r2SCAN predicts that orthorhombic Sr<sub>3</sub>Rh<sub>2</sub>Sn<sub>7</sub> in Cmmm has a number of 4d electrons per rhodium atom in filled states of 8.6, a mean energy of the filled rhodium 4d states measured from the Fermi level of -2.50 eV, a number of 5s electrons per tin atom in filled states of 1.6, a mean energy of the filled tin 5s states measured from the Fermi level of -7.28 eV, a number of 5p electrons per tin atom in filled states of 2.9 and a mean energy of the filled tin 5p states measured from the Fermi level of -2.53 eV.

r2SCAN+U+rVV10 predicts that monoclinic Co<sub>5</sub>(TeO<sub>3</sub>)<sub>4</sub>Br<sub>2</sub> in C2/c has a number of 4p electrons per bromine atom in filled states of 5.6, a band center ε_4p − E<sub>VBM</sub> of occupied Br states of -1.61 eV, a number of 2p electrons per oxygen atom in filled states of 5.1 and a band center ε_2p − E<sub>VBM</sub> of occupied O states of -3.47 eV.

r2SCAN+rVV10 predicts that C7H7N5O2S in P-1 has a number of 2p electrons per carbon atom in filled states of 2.8, a band center ε_2p − E<sub>VBM</sub> of occupied C states of -4.26 eV, a number of 1s electrons per hydrogen atom in filled states of 0.6, a band center ε_1s − E<sub>VBM</sub> of occupied H states of -5.67 eV, a number of 2p electrons per oxygen atom in filled states of 4.8 and a band center ε_2p − E<sub>VBM</sub> of occupied O states of -2.95 eV.

r2SCAN predicts that hexagonal Ti<sub>5</sub>Sn<sub>3</sub>Se in P6<sub>3</sub>/mcm has a number of 3d electrons per titanium atom in filled states of 3.0, a mean energy of the filled titanium 3d states measured from the Fermi level of -1.66 eV, a number of 5s electrons per tin atom in filled states of 1.4, a mean energy of the filled tin 5s states measured from the Fermi level of -8.06 eV, a number of 5p electrons per tin atom in filled states of 3.1 and a mean energy of the filled tin 5p states measured from the Fermi level of -2.97 eV.

r2SCAN+rVV10 predicts that monoclinic C<sub>14</sub>H<sub>20</sub>N<sub>2</sub>O<sub>4</sub> in C2/c has a number of 2p electrons per nitrogen atom in filled states of 3.7 and a band center ε_2p − E<sub>VBM</sub> of occupied N states of -6.08 eV.

r2SCAN gives MgInRhO4 in P4122 a number of 5s electrons per indium atom in filled states of 0.6, a band center ε_5s − E<sub>VBM</sub> of occupied In states of -6.25 eV, a number of 5p electrons per indium atom in filled states of 0.7, a band center ε_5p − E<sub>VBM</sub> of occupied In states of -4.86 eV, a number of 4d electrons per rhodium atom in filled states of 7.3 and a band center ε_4d − E<sub>VBM</sub> of occupied Rh states of -2.22 eV.

r2SCAN gives tetragonal TaMnPt<sub>2</sub> in P4/mmm a number of 5d electrons per tantalum atom in filled states of 4.0, a mean energy of the filled tantalum 5d states measured from the Fermi level of -3.56 eV, a number of 3d electrons per manganese atom in filled states of 5.7, a mean energy of the filled manganese 3d states measured from the Fermi level of -2.68 eV, a number of 5d electrons per platinum atom in filled states of 8.9 and a mean energy of the filled platinum 5d states measured from the Fermi level of -4.59 eV.

r2SCAN predicts that MnAu4In in P4/mmm has a number of 5p electrons per indium atom in filled states of 2.3 and a mean energy of the filled indium 5p states measured from the Fermi level of -4.43 eV.